DFT (r2SCAN) gives tetragonal TaMo7Ge4Si12 (No. 139) a volume of 13.9 Å³/atom. r²SCAN+rVV10 predicts that rhombohedral Sr2GaAl (No. 160) has a volume of 35.0 Å³/atom.